Computed values

We ran r2SCAN+rVV10 on K₂NpTe₃ [C2/m, no. 12] and found that its me* (2° from [100]) is 9.1 m₀, its electron mass parallel to the b-axis is 12 m₀ and its electron mass 2° off the ab-plane normal is 38 m₀.
We ran r2SCAN on monoclinic Rb₂MoO₄ and found that its electron mass parallel to the b-axis is 2.0 m₀, its conduction-band effective mass along a is 2.2 m₀ and its out-of-plane (⊥ ab) electron effective mass m* is 48 m₀.
When P₄S₃ [Pnma, no. 62] is calculated with r2SCAN+rVV10, the electron effective mass me* along the c direction is 0.71 m₀, the conduction-band effective mass along a is 2.0 m₀ and the electron mass parallel to the b-axis is 2.4 m₀.
We ran r2SCAN+rVV10 on C₁₁H₂₂N₂S₄ [P2₁, no. 4] and found that its electron mass parallel to the b-axis is 1.8 m₀, its me* (11° from [101]) is 4.5 m₀ and its me* (21° from [101̄]) is 14 m₀.
We ran r2SCAN+rVV10 on SnIBr [P3m1, no. 156] and found that its in-plane electron effective mass m*ab is 0.31 m₀ and its electron effective mass me* along the c direction is 1.2 m₀.
We ran r2SCAN+U on Rb₂Ce₂Fe₄O₉ [Cmmm, no. 65] and found that its conduction-band effective mass along a is 1.3 m₀, its electron effective mass me* along the c direction is 1.6 m₀ and its electron mass parallel to the b-axis is 7.0 m₀.
When BiTaF8 [P21/m] is calculated with r2SCAN+rVV10, the me* (2° from [101]) is 4.5 m₀, the electron mass parallel to the b-axis is 15 m₀ and the me* (9° from [101̄]) is 22 m₀.
When Na₃Fe₂PdO₆ [C2/m, no. 12] is calculated with r2SCAN+U, the electron effective mass at 8° from the normal to the bc plane is 9.7 m₀, the electron mass parallel to the b-axis is 27 m₀ and the effective mass of electrons at an angle of 8° to the crystallographic c axis is 35 m₀.
When Ca₂TbUO₆ [R3, no. 146] is calculated with r2SCAN+U, the in-plane electron effective mass m*ab is 7.5 m₀ and the electron effective mass me* along the c direction is 5.8 m₀.
When SrPuCl6 [R-3] is calculated with r2SCAN+rVV10, the electron effective mass me* along the c direction is 20 m₀.
We ran r2SCAN+rVV10 on K5US5 [C2/m] and found that its electron mass parallel to the b-axis is 2.5 m₀.
When CsTbP₄O₁₂ [P2₁, no. 4] is calculated with r2SCAN, the me* (3° from [101]) is 0.55 m₀, the me* (16° from [101̄]) is 0.56 m₀ and the electron mass parallel to the b-axis is 0.57 m₀.
When InGeTe₃ [R3̄, no. 148] is calculated with r2SCAN+rVV10, the in-plane electron effective mass m*ab is 0.18 m₀ and the electron effective mass me* along the c direction is 0.31 m₀.
We ran r2SCAN+rVV10 on Rb₂GeOSe₂ [P1̄, no. 2] and found that its electron effective mass m* along a direction tilted 23° from the reciprocal axis b* is 0.26 m₀, its electron mass 21° off the ab-plane normal is 0.53 m₀ and its conduction-band effective mass along a is 0.58 m₀.
We ran r2SCAN+rVV10 on NiPt₃O₈ [R3̄m, no. 166] and found that its in-plane electron effective mass m*ab is 3.3 m₀ and its electron effective mass me* along the c direction is 2.7 m₀.
We ran r2SCAN on ordered Sr₀.₅Ca₀.₅In₂O₄ [R3m, no. 160] and found that its in-plane electron effective mass m*ab is 0.25 m₀ and its electron effective mass me* along the c direction is 0.23 m₀.
When Cs3Cu2Cl7 [Ccce] is calculated with r2SCAN+rVV10, the electron effective mass me* along the c direction is 5.1 m₀ and the conduction-band effective mass along a is 5.4 m₀.
When TlBrO₄ [Pnma, no. 62] is calculated with r2SCAN, the conduction-band effective mass along a is 0.97 m₀, the electron mass parallel to the b-axis is 1.0 m₀ and the electron effective mass me* along the c direction is 3.4 m₀.
When CuGa₂AsSe₂ [I4̄m2, no. 119] is calculated with r2SCAN, the in-plane electron effective mass m*ab is 0.056 m₀ and the electron effective mass me* along the c direction is 0.076 m₀.
We ran r2SCAN+rVV10 on Li₃IBr₂ [Imm2, no. 44] and found that its electron effective mass me* along the c direction is 0.38 m₀, its electron mass parallel to the b-axis is 0.40 m₀ and its conduction-band effective mass along a is 0.42 m₀.
We ran r2SCAN+rVV10 on C₁₃H₁₅ClN₄O₃ [P1, no. 1] and found that its me* (7° from [100]) is 7.7 m₀ and its electron effective mass m* along a direction tilted 13° from the reciprocal axis b* is 19 m₀.
When C₈H₈O₂S₂ [P1̄, no. 2] is calculated with r2SCAN+rVV10, the me* (24° from [100]) is 2.3 m₀, the electron effective mass m* along a direction tilted 8° from the reciprocal axis b* is 5.7 m₀ and the me* (14° from [101̄]) is 6.5 m₀.
When AuInO₂ [P6₃/mmc, no. 194] is calculated with r2SCAN, the in-plane electron effective mass m*ab is 0.42 m₀ and the electron effective mass me* along the c direction is 0.40 m₀.
We ran r2SCAN+U+rVV10 on Fe₂InBr₈ [Cm, no. 8] and found that its electron mass parallel to the b-axis is 10 m₀ and its electron effective mass me* along the c direction is 12 m₀.
We ran r2SCAN on Ca₃C₃Cl₂ [Cmcm, no. 63] and found that its electron effective mass me* along the c direction is 0.45 m₀, its electron mass parallel to the b-axis is 0.87 m₀ and its conduction-band effective mass along a is 1.1 m₀.
We ran r2SCAN+U on LiAc2MoO6 [P21/c] and found that its electron mass parallel to the b-axis is 1.8 m₀, its me* (8° from [101̄]) is 5.1 m₀ and its electron effective mass at 27° from the normal to the bc plane is 11 m₀.
When Ba₂OBr₂ [Ibam, no. 72] is calculated with r2SCAN+rVV10, the electron effective mass me* along the c direction is 0.49 m₀, the electron mass parallel to the b-axis is 0.52 m₀ and the conduction-band effective mass along a is 0.83 m₀.
When VO2 [P21/c] is calculated with r2SCAN+U, the me* (14° from [101]) is 1.9 m₀, the electron mass parallel to the b-axis is 4.7 m₀ and the me* (14° from [101̄]) is 16 m₀.
We ran r2SCAN on Sr₂Mg(OH)₆ [P2₁/c, no. 14] and found that its me* (3° from [100]) is 0.44 m₀ and its effective electron mass m*e (⊥ to that direction) is 0.46 m₀.
When delta-GeS2 [I41/acd] is calculated with r2SCAN+rVV10, the in-plane electron effective mass m*ab is 0.63 m₀ and the electron effective mass me* along the c direction is 1.3 m₀.
We ran r2SCAN on Ca₂LaAgF₈ [I4/mmm, no. 139] and found that its in-plane electron effective mass m*ab is 0.62 m₀ and its electron effective mass me* along the c direction is 0.68 m₀.
We ran r2SCAN on Ge₂As₂O₇ [P1̄, no. 2] and found that its me* (4° from [101]) is 1.1 m₀, its electron effective mass at 26° from the normal to the bc plane is 1.5 m₀ and its me* at 5° from b is 4.0 m₀.